compound & space group & case & theory & remark & result \\
\hline
α-cristobalite SiO2(101) with 4.9 single silanols per nm² & - & gain peak (mostly the bend of OH bonded to Hf and Si) in the infrared difference spectrum (after less before, reacting groups only, field normal to the surface, 20 cm-1 line width) of the step In-O-H* + HfCl4 → In-O-HfCl3* + HCl (earlier: InMe3 binds at O-H and loses Me as CH4, then H2O replaces the grafted group's Me with OH, releasing CH4 (twice)), 1.6 nm² cell & r2SCAN+rVV10 & such values missed their lab check in r2SCAN+rVV10; the product may have lower forms & harmonic frequency 1160 cm^-1 \\
H_O (one H on an O site) in amorphous In-Ga-Zn oxide with In:Ga:Zn = 2:1:2 & - & - & HSE06 (relaxed in HSE06) & a learned potential made the glass; not checked against measurements; in r2SCAN it would probably ionise first at some sites & standard deviation among sites of the lowest single-hop barrier for hydrogen hopping from a metal to a hydroxyl, charge state +1 0.27 eV \\
HfO$_2$/SiO$_2$ on strained Si$_{0.75}$Ge$_{0.25}$(001) with the in-plane lattice constant of Si & - & Si dangling bond (backed by two Ge and one O) with added S (charge -1; 0.9 Å into the amorphous SiO2 from the Si0.75Ge0.25/SiO2 interface at the channel's lower face; nearest its centre are S at 1.0 Å, Si at 1.0 Å and O at 2.2 Å) in a stack & PBEsol on HSE06 geometries & atoms' shifts narrowly missed their lab check; one small model of the interface; the alloy is an ordered stand-in & average initial-state Si 2p BE shift due to the defect for 2 atoms 4.1 Å from its center -0.24 eV; initial-state contribution to the defect-induced Hf 4f binding-energy shift of an atom 4.1 Å from the defect's center 0.06 eV; initial-state contribution to the defect-induced O 1s binding-energy shift of an atom 4.2 Å from the defect's center -0.26 eV; initial-state contribution to the defect-induced O 1s binding-energy shift of an atom 4.3 Å from the defect's center -0.09 eV; initial-state contribution to the defect-induced Si 2p binding-energy shift of an atom 4.4 Å from the defect's center -0.24 eV; initial-state contribution to the defect-induced O 1s binding-energy shift of an atom 4.5 Å from the defect's center -0.18 eV \\
near-interface V_Ga for Si$_3$N$_4$ on polar-face Al$_{0.25}$Ga$_{0.75}$N & - & 3.9 Å into the Al$_{0.25}$Ga$_{0.75}$N from interface 2 (N-face (000-1) Al$_{0.25}$Ga$_{0.75}$N against Si$_3$N$_4$), site bonded to 4 N & HISS & one site in one model; the same calculation in HSE06 missed its lab check & (+1/0) charge transition level above the VBM of Al$_{0.25}$Ga$_{0.75}$N 1.53 eV \\
pristine MgO(100) & - & C atom (bonded to 3 F and C; C-F 1.32 to 1.37 Å, C-C 1.54 Å) of intact adsorbed hexafluoroacetylacetone (enol), surface coverage 0.71 nm⁻² & HSE06 ΔSCF on r2SCAN+rVV10 geometries & not checked against measurements; at best metastable, as a reacted form is lower; a bond of the surface opens; less sure, as electrons probably drifted into a level that the hole pulls down & C 1s core-level shift with respect to the C atom of gaseous hexafluoroacetylacetone that is bonded to 3 F and C and lies 1.32, 1.34, 1.35 and 1.54 Å from its heavy neighbours -1.98 eV \\
short-circuited capacitor of tetragonal P4mm PbTiO$_3$(001) with Co-terminated CoAl(001) electrodes & - & N = 16 cation planes, terminations TiO$_2$ (bottom) and PbO (top), CoAl electrodes, CsCl structure, in-plane lattice set by the film, sharp interfaces, single domain & LDA on r2SCAN+rVV10 geometries & not checked against measurements; carriers spilled into the film in r2SCAN+rVV10, so barriers and fields reflect a pinned band edge, not the interface; sensitive to spin; such voltages were far off in lab checks, mostly with the wrong sign & built-in voltage (Φ$_{Bn}$,top − Φ$_{Bn}$,bottom)/q at D = 0 -0.01 V \\
reaction Rh(C2H4)2(acac)(g) + 13/2 H2(g) → Rh(s) + 2 CO(g) + 7 CH4(g) & - & acac: acetylacetonate & ωB97M(2) with measured sublimation enthalpies & the same calculation in ωB97M-V missed its lab check & ΔH$_r$ at 298 K -5.19 eV \\
surface-hydroxylated (0001) α-Al$_2$O$_3$ (areal density of bridging OH = 15.3 nm⁻²) & - & Cl atom (in Cl4W; bonded to W; accepting 2 H bonds from O; one of 4 alike) of the adsorbed product of the step O-H* + WCl5 → O-WCl4* + HCl, surface coverage 0.73 nm⁻² & r2SCAN on r2SCAN+rVV10 geometries & the product may have lower forms & ground-state q$_{Bader}$(Cl) -0.56 e; q$_{Bader}$(Cl) with the core hole (hole charge included) 0.07 e; number of electrons gained by the adsorbate on core-hole formation from Bader analysis, which overestimates the charge transfer 0.17; range of initial-state Cl 2p3/2 core-level shifts among like atoms (max − min) 0.19 eV \\
GaAs(110) surface without adsorbates & - & reaction CCl4(g) → CCl3* + Cl* (dissociative adsorption; CCl3 goes to the As atom and Cl to the Ga atom) at two bonded surface atoms (bare Ga and bare As), 1.35 nm² surface cell & transition-state theory on HSE06-D3(BJ)//r2SCAN+rVV10 & r2SCAN+rVV10 missed its lab check on barriers & decadic logarithm of the rate per available site in 1/s, from the gas phase over the barrier, at 1 Torr and 400 °C 0.9; decadic logarithm of the rate per available site in 1/s, from the gas phase over the barrier, at 1 Torr and 550 °C 1.3; decadic logarithm of the rate per available site in 1/s, from the gas phase over the barrier, at 1 Torr and 700 °C 1.6; log10(k/s⁻¹) from the adsorbed state at 400 °C 7.6; log10(k/s⁻¹) from the adsorbed state at 550 °C 8.6; log10(k/s⁻¹) from the adsorbed state at 700 °C 9.3 \\
Ca-doped m-HfO$_2$ (space group P21/c), 3.12 cat.% Ca, with 1.56% compensating and 3.12% uncompensated vacancies on the O sites & - & zero external stress, random alloy modelled by one Hf$_{31}$CaO$_{61}$ SQS & r2SCAN+rVV10 & not checked against measurements; a structure wasn't relaxed in its final electronic state; sensitive to the k-mesh or electronic state & ΔE vs. Pca2_1 -31.4 meV per formula unit \\
4H-SiC(0001), with one H on each top Si atom & - & etch step (*C)3Si• + COF2(g) → (*C)3SiF + COF(g) (the dangling bond taking F from COF2), 0.98 nm² cell & r2SCAN+rVV10 & this method missed its lab check on barriers; on the hexagonally stacked one of this polytype's two terraces; semilocal DFT tends to lower or remove radicals' barriers & barrier height ΔE‡ above the adsorbed pre-reaction complex 0.91 eV; transition-state energy minus the sum of the isolated reactant energies 0.75 eV; reverse activation barrier with respect to the adsorbed final state 2.26 eV; overall E$_a$ (max. rise from any state to a later one, incl. desorption) 0.91 eV \\
reaction Ru(cod)(CO)3* + O* → Ru(cyclo[CCH2CH2CHCHCH2CH2CH])(CO)3* + OH* on Ru(0001) precovered with 7.5 O per nm² & - & 1.59 nm² cell, cod: 1,5-cyclooctadiene & r2SCAN+rVV10//rev-vdW-DF2 & the same calculation in rev-vdW-DF2 missed its lab check on clean surfaces' barriers; the clean surface's cell may differ in width; the clean surface's value is doubtful & transition-state destabilization relative to the clean surface, both energies referenced to the gas (positive = less stable) 1.83 eV \\
wurtzite AlN & - & Al$_\text{i}$, μ$_{tot}$(q = 0) = 1 μB, μ$_{tot}$(q = -1) = 0 μB, q = 0 in a metastable atomic configuration & HSE06 & such values missed their lab check & E$_{rel}$ (q = 0, from the q = -1 geometry) 0.94 eV; Huang–Rhys factor S for relaxation in charge state 0 from the geometry of charge state -1 33; effective mode energy in charge state 0, one-dimensional 0/-1 configuration coordinate 24 meV; E$_{rel}$ (q = -1, from the q = 0 geometry) 0.89 eV; Huang–Rhys factor S for relaxation in charge state -1 from the geometry of charge state 0 32; effective mode energy in charge state -1, one-dimensional 0/-1 configuration coordinate 23 meV \\
SiH$_2$Cl$_2$* → SiHCl$_2$* + H* on a RuSi(110) slab (CsCl type, Ru/Si-terminated) with a preadsorbed Si coverage of 14.4 nm⁻² & - & surface cell area 0.97 nm² & r2SCAN+rVV10//rev-vdW-DF2 & the same calculation in rev-vdW-DF2 missed its lab check on clean surfaces' barriers & forward barrier E$_a$,fwd, referenced to the adsorbed reactant 0.83 eV; saddle-point energy with respect to the gaseous reactant 0.45 eV \\
bare W(110) surface & - & band of the bend of CH bonded to two C and W (mixed with the C-C stretch of CH bonded to two C and W; the highest in wavenumber of 7 such; 3 modes per cell) at the reacting site after the step aniline → NHPh* + H* (aniline dissociates at a bond to H), cell area 1.1 nm² & r2SCAN+rVV10 & the product may have lower forms & contribution of the assigned motion to the band 56 % \\
diamond cubic Si & - & Mn$_\text{i}$-Au$_\text{Si}$ complex, charge +1, spin 3/2, about C3v symmetry, nucleus: Si with 4 Si at 2.35 to 2.42 Å and 1 Mn at 2.77 Å, 2.77 Å from the atom with the most spin, mean of 3 alike & r2SCAN on HSE06 geometries & may be spin-contaminated; sensitive to the k-mesh & spin density integrated over the atom's Voronoi cell 0.029 electrons \\
SiI2OC(CH3)(CHC(CH3)(O)) adsorbed on Co/Si-terminated CoSi2(110) & - & - & optB88-vdW//rev-vdW-DF2 & the same calculation in rev-vdW-DF2 missed its lab check & formation energy against CH$_4$(g), H$_2$O(g), SiH$_4$(g), HI(g) and H$_2$(g) 0.59 eV \\
amorphous In-Ga-Zn oxide (In:Ga:Zn = 1:1:2) & - & O atom (bonded to 2 Ga and 1 Zn; 2.65 Å from the defect) at an O vacancy with one H 3.1 Å away (charge -1; as H on metal; the missing O was bonded to 2 Ga and 1 Zn; the metals nearest to the vacant site are In at 1.8 Å, Zn at 2.1 Å, Ga at 2.7 Å, In at 3.0 Å and Ga at 3.1 Å) & r²SCAN & such values missed their lab check; a learned potential made the glass; it may ionize in a larger cell; metals trap two of the electrons, and in HSE06 such forms are almost never as stable as charge +1 & ¹⁷O quadrupolar coupling constant C_Q -3.70 MHz; quadrupolar asymmetry 0.48 \\
gas-phase oxygen transfer NbCp(CO)3 + N2O → NbOCp(CO)3 + N2 & - & - & r2SCAN-D4//ωB97X-D3(BJ) & the same calculation in ωB97M-V missed its lab check on activation energies; a far lower saddle may exist & 298 K activation enthalpy for the singlet channel measured from the separated-reactant asymptote -19.1 kJ mol⁻¹ \\
Sb-decorated Mo(110)–bcc Ta(110) coincidence interface & - & one impurity atom per 0.63 nm², near-coincidence match of 9:8 surface cells, in-plane rotation 19.5°, misfit accommodated by straining the tantalum 1.1% and 1.1% & RPBE & the same calculation in r2SCAN missed its lab check; an idealized interface, with no sites tried inside the Ta; an atom of the conductor has entered the other material & solute-induced change in the work of separation per solute atom in the Rice-Wang model, solute on the Mo side after fracture (negative = embrittling) -3.36 eV \\
polar orthorhombic (Pca21) ZrO2 with Ga on 3.12% of the cation sites and V on 3.12% of the cation sites & - & stress-free, one quasi-random Zr30GaVO64 cell, uniform polarization reversal with the polar and spacer layers swapping roles & r²SCAN & not checked against measurements & barrier height for polarization switching 16.6 meV per formula unit; end-point energy difference of the switching path (final minus initial) at fixed dopant arrangement -1.0 meV per formula unit; P$_s$ along c (ΔP/2) 43.0 μC/cm² \\
the reaction iPr-amd* → CH3CH(CH3)NCCH3* + CH3CH(CH3)N* on Al-terminated NiAl(100) & - & iPr-amd: N,N'-diisopropylacetamidinate & harmonic transition-state theory on rev-vdW-DF2 & this method missed its lab check on barriers & log10 of the forward rate constant in s⁻¹ at 200 °C 11.0; log10 of the forward rate constant in s⁻¹ at 300 °C 11.2; log10 of the forward rate constant in s⁻¹ at 400 °C 11.4; log10 of the reverse reaction rate per site in s⁻¹ at unit coverages and 300 °C 4.9 \\
ZrB$_2$ & P6/mmm & Sb$_\text{Zr}$, chemical potentials bounded by the elemental phases or spontaneous vacancy formation, competing compounds not considered & r²SCAN & not checked against measurements; may not be converged with the cell's size & heat of solution of bulk antimony at the Zr-rich limit 7.83 eV; heat of solution of bulk antimony at the B-rich limit 4.63 eV \\
amorphous In-Ga-Zn-O (In:Ga:Zn = 3:1:1) & - & O atom (bonded to 3 In and 1 Ga at 1.89 to 2.27 Å), pristine structure from quench run 5 & LAK on r2SCAN geometries & such values missed their lab check; a learned potential made the glass; the sign means little, as η is near 1 & ¹⁷O quadrupolar coupling constant C_Q -3.04 MHz \\
Al$_3$Sc & Pm-3m & Cu3Au-type structure, (110) biaxial tension, in-plane strains equal, out-of-plane direction relaxed & r²SCAN & past the first instability in r2SCAN & smallest elastic wave modulus when biaxially strained by 14% 8.9 GPa \\
Mo3Al & Pm-3n & Ar migration by the interstitial mechanism & r2SCAN+rVV10 + harmonic transition-state theory on rescaled r2SCAN geometries and vibrations & not checked against measurements; most of the impurity would be trapped at vacancies, so a measured diffusivity would be lower & base-10 logarithm of the diffusivity D (m²/s) at 100 °C -11.9; base-10 logarithm of the diffusivity D (m²/s) at 400 °C -9.7; base-10 logarithm of the diffusivity D (m²/s) at 800 °C -8.6; diffusion E$_a$ (local Arrhenius slope, 400 °C) 0.38 eV; log10 of the diffusion pre-exponential factor D$_0$ (m²/s) at 400 °C -6.8 \\
Ta$_4$N$_5$ & I4/m & Os$_\text{Ta}$ & RPBE on r2SCAN geometries & not checked against measurements & heat of solution of osmium (references: bulk Os and bulk Ta) 4.52 eV \\
single Sr adatom on suspended graphene containing a divacancy with its 4 edge atoms alternately replaced by N and O & - & adatom at its binding site & r2SCAN+rVV10 & this method missed its lab check & vertical distance from the sheet midplane 1.46 Å \\
interstitial H in amorphous In-W-O with an In/W atomic ratio of 5/1 & - & 165-atom cell, configuration 6 & HSE06 + transition-state theory with r2SCAN prefactors & a learned potential made the glass; the activation energy is too high, to judge by measurements on In-Ga-Zn oxides & Arrhenius E$_a$ of defect diffusivity D, charge +1, 100–400 °C 1.47 eV; log10 of the diffusion prefactor in cm²/s (charge +1, 100 to 400 °C) 0.1 \\
amorphous In-Ga-Zn-O (In:Ga:Zn = 1:4:1) & - & O atom (neighbours Ga at 1.88 Å (which has 4 O), Ga at 1.90 Å (4 O), Ga at 1.95 Å (2 O); 3.16 Å from the defect) at an O vacancy holding one H (charge -1; as H on metal; the missing O was bonded to 3 Ga; nearest metals Ga at 1.5 Å, Ga at 2.1 Å, Ga at 2.4 Å, Ga at 3.7 Å and Ga at 3.8 Å) & r²SCAN & not checked against measurements; a learned potential made the glass; metals trap two of the electrons, and in HSE06 such forms are almost never as stable as charge +1; without the cell's charged background, about 0.2 eV higher per unit of positive charge; with the core hole its sign may differ & ΔE$_B$(O 1s, initial state) with respect to the pristine-film O average 0.30 eV; initial-state O 1s core-level shift (CLS) from the same atom's binding energy in the pristine structure 0.69 eV \\
CuBr surface with (110) orientation & - & reaction Cu* + NH3(g) → Cu(NH3)* at a top Cu atom (originally bonded to 3 Br), 1.78 nm² surface cell & HSE06-D3(BJ)//r2SCAN+rVV10 & not checked against measurements; the whole slab distorted, so it may not be the real surface & ligand uptake energy (negative = exothermic) -0.91 eV \\
Ru$_{65}$W$_{35}$ in amorphous form & - & structure obtained by quenching the liquid & GGA-PBEsol & a learned potential made the glass & closest W···W contact 2.53 Å; minimum W–Ru nearest-neighbour separation 2.33 Å; closest Ru···Ru contact 2.38 Å \\